{"formula": "orthorhombic Co2Si", "measured": "formation enthalpy = -115 kJ/mol (298 K)", "xc": "DFT-r2SCAN", "enthalpy of formation [eV/atom]": -0.32}
{"formula": "InGaAl2N4", "sg": "I-42m", "xc": "DFT-r2SCAN", "enthalpy of formation [eV/atom]": -0.95}
{"formula": "Al2In3Be2Si2N9", "sg": "Pna21, No. 33", "xc": "DFT-r2SCAN", "enthalpy of formation [eV/atom]": -0.97}
{"formula": "Al3V2C", "sg": "P63/mmc, No. 194", "xc": "r2SCAN+rVV10", "enthalpy of formation [eV/atom]": -0.36}
{"formula": "InTa36Si17C18", "sg": "R3m, No. 160", "xc": "DFT-r2SCAN", "enthalpy of formation [eV/atom]": -0.55}
{"formula": "Ca12Ga8Al3Si12AsN36", "sg": "P1", "xc": "DFT-r2SCAN", "enthalpy of formation [eV/atom]": -1.22}
{"formula": "W4Ta2KN8", "sg": "Pmm2, No. 25", "xc": "DFT-r2SCAN", "enthalpy of formation [eV/atom]": -0.74}
{"formula": "LaZnAsTe", "sg": "P3m1", "xc": "r2SCAN+rVV10", "enthalpy of formation [eV/atom]": -1.11}
{"formula": "LuY3Ti4O14", "sg": "C2/c", "xc": "DFT-r2SCAN", "enthalpy of formation [eV/atom]": -3.63}
{"formula": "Cd13Mg4Sr7As16", "sg": "P3m1, No. 156", "case": "spin-paired calculation", "xc": "r2SCAN+rVV10", "enthalpy of formation [eV/atom]": -0.79}
{"formula": "FeSi22O44(PO4)", "sg": "P1", "xc": "DFT-r2SCAN", "enthalpy of formation [eV/atom]": -2.92}
{"formula": "Ti5GeN4", "sg": "R-3m, No. 166", "xc": "DFT-r2SCAN", "enthalpy of formation [eV/atom]": -1.66}
{"formula": "MgRb4O3", "sg": "P-1, No. 2", "xc": "r2SCAN+rVV10", "enthalpy of formation [eV/atom]": -1.58}
{"formula": "Hf15IO32", "sg": "P1, No. 1", "xc": "DFT-r2SCAN", "enthalpy of formation [eV/atom]": -3.54}
{"formula": "fcc La", "xc": "DFT-r2SCAN", "enthalpy of formation [eV/atom]": 0.01}
{"formula": "ThBeN2", "sg": "P21, No. 4", "xc": "r2SCANh", "enthalpy of formation [eV/atom]": -1.64}
{"formula": "La4IrIn12", "sg": "Im-3m", "xc": "DFT-r2SCAN", "enthalpy of formation [eV/atom]": -0.60}
{"formula": "SrAg2SiS4", "sg": "I222", "xc": "r2SCAN+rVV10", "enthalpy of formation [eV/atom]": -1.03}
{"formula": "MgScHfN3", "sg": "Imm2", "xc": "DFT-r2SCAN", "enthalpy of formation [eV/atom]": -1.86}
{"formula": "Ba2Th5S7", "sg": "I4/mmm", "case": "no spin", "xc": "r2SCAN+rVV10", "enthalpy of formation [eV/atom]": -2.08}
{"formula": "SnGeP4N8", "sg": "Pc", "xc": "r2SCAN+rVV10", "enthalpy of formation [eV/atom]": -0.48}
{"formula": "tetragonal As2O5", "measured": "As2O5 (P212121): formation enthalpy = -217.9 kcal/mol, or -1.35 eV/atom (291 K)", "xc": "r2SCAN+rVV10", "enthalpy of formation [eV/atom]": -1.26}
{"formula": "Hf4ZrC4N", "sg": "C2/m", "xc": "DFT-r2SCAN", "enthalpy of formation [eV/atom]": -1.28}
{"formula": "double perovskite CdBa2TeO6", "xc": "DFT-r2SCAN", "enthalpy of formation [eV/atom]": -2.17}